Simulation summary

Compound & Space group & Case & Functional & Quadrupole coupling eQVzz/h of ²⁷Al [MHz] & Net spin on the atom (in its Voronoi cell) [electrons] \\
\hline
α-Al2O3 & R-3c & manganese at the aluminum position (Mn_Al), charge +1, spin 3/2, about C3 symmetry, nucleus: Al with 6 O at 1.84 to 1.99 Å, 2.82 Å from the atom with the most spin, mean of 3 alike & PBEsol on HSE06 geometries & -1.96 & 0.004 \\
wurtzite AlN & - & zirconium–zirconium defect pair (Zr_Al–Zr_Al), charge -1, spin 1/2, about Cs symmetry, nucleus: Al with 4 N at 1.88 to 1.90 Å, 5.4 Å from the atom with the most spin, mean of 2 alike & PBEsol on HSE06 geometries & 1.65 & 0.002 \\